First-principles data

1. LuPrO3 perovskite, (100) facet: band alignment (HSE06, as a correction to r2SCAN) (remark: about 0.3 eV less on a face of like energy; 4f levels left out) HSE06 CBO vs. GaAs 3.53 eV
2. TiPbO3 (Pbam), (001) facet, against: GaAs: band alignment (HSE06, as a correction to r2SCAN) (remark: from the mean of two faces 1.1 eV apart; the crystal distorts in a learned potential) HSE06 CBO vs. GaAs 1.06 eV, valence-band discontinuity ΔE_v seen by holes from GaAs (HSE06 hybrid functional) 0.28 eV, HSE06 limiting barrier height for carriers from GaAs 0.28 eV